When ScInS3 (I4_1/amd) is calculated with HSEsol, the net magnetic moment μ is 0.00 μB/atom.

We ran HSE06 hybrid DFT on YGaN2 (Pmc21) and found that its net magnetic moment μ is 0.00 μB/atom.

We ran r2SCAN meta-GGA on Sr2Au6Ge3 (P-62m) and found that its net magnetic moment μ is 0.00 μB/atom.

We ran r²SCAN+rVV10 on Sc6O (P-31m) and found that its net magnetic moment μ is 0.00 μB/atom.

When TlHoTe4 (P4/nbm) is calculated with r2SCAN meta-GGA (remark: 4f moments left out), the net magnetic moment μ is 0.00 μB/atom.

When CaTi2SnO6 (Pmn2_1) is calculated with r²SCAN+rVV10, the net magnetic moment μ is 0.00 μB/atom.

We ran r2SCAN meta-GGA on ScMgZr (I4/mmm) and found that its net magnetic moment μ is 0.00 μB/atom.

We ran r2SCAN meta-GGA on PbSn3O8 (Immm) and found that its net magnetic moment μ is 0.00 μB/atom.

When Hg8Pb3 (P-1) is calculated with r2SCAN meta-GGA, the net magnetic moment μ is 0.00 μB/atom.

When Y3Ir (Pnma) is calculated with r2SCAN meta-GGA, the net magnetic moment μ is 0.00 μB/atom.

We ran r²SCAN+rVV10 on Ta3NbB (Cmcm) and found that its net magnetic moment μ is 0.00 μB/atom.

We ran r2SCAN meta-GGA on Hg2BeTe3 (Cmc2_1) and found that its net magnetic moment μ is 0.00 μB/atom.

We ran r²SCAN+rVV10 on CsSbAsS4 (P-1) and found that its net magnetic moment μ is 0.00 μB/atom.

When GeSiO3 (R-3) is calculated with HSE06+D3, the net magnetic moment μ is 0.00 μB/atom.

When Li2AuSn (F-43m) is calculated with r2SCAN meta-GGA, the net magnetic moment μ is 0.00 μB/atom.

When SrMgPd (Pnma) is calculated with r2SCAN meta-GGA, the net magnetic moment μ is 0.00 μB/atom.

When Sc3NbPd12 (P4/mmm) is calculated with r2SCAN meta-GGA, the net magnetic moment μ is 0.00 μB/atom.

We ran r²SCAN+U on Cu5Cr2O10 (P-1) and found that its net magnetic moment μ is 0.00 μB/atom.

We ran r²SCAN+rVV10 on Rh2In2Sn (P-3m1) and found that its net magnetic moment μ is 0.00 μB/atom.

When La4PtTe3 (Cmmm) is calculated with r2SCAN meta-GGA, the net magnetic moment μ is 0.00 μB/atom.

When Hf4AlSi (I422) is calculated with r²SCAN+rVV10, the net magnetic moment μ is 0.00 μB/atom.

We ran r²SCAN+rVV10 on InAsSe (Pbam) and found that its net magnetic moment μ is 0.00 μB/atom.

We ran HSE06 hybrid DFT on beta-AgGaO2 and found that its net magnetic moment μ is 0.00 μB/atom.

When Sr3Zn2Bi4 (C2/m) is calculated with r²SCAN+rVV10, the net magnetic moment μ is 0.00 μB/atom.

We ran r²SCAN+rVV10 on Ag2CdSnSeS3 (Pc) and found that its net magnetic moment μ is 0.00 μB/atom.

When Pt2AlO6 (Pnnm) is calculated with r2SCAN meta-GGA, the net magnetic moment μ is 0.11 μB/atom.

We ran r²SCAN+rVV10 on delafossite LaCuO2 (R-3m) and found that its net magnetic moment μ is 0.00 μB/atom.

We ran r2SCAN meta-GGA on LaNi4Zn8 (I4/mmm) and found that its net magnetic moment μ is 0.00 μB/atom.

When NaIr2Ga2 (P4/nmm) is calculated with r2SCAN meta-GGA, the net magnetic moment μ is 0.00 μB/atom.

When Ba5Cr5O14 (P-3m1) is calculated with r2SCAN meta-GGA (remark: the magnetic order is undecided), the net magnetic moment μ is 0.00 μB/atom.

Experimentally, TbCo4B (P6/mmm) has a saturation moment per atom of 0.833 μB. When TbCo4B (P6/mmm) is calculated with r2SCAN meta-GGA (remark: 4f moments left out; the magnetic order is undecided), the net magnetic moment μ is 0.74 μB/atom.

When Bi16Se3 (R-3m) is calculated with r²SCAN+rVV10, the net magnetic moment μ is 0.00 μB/atom.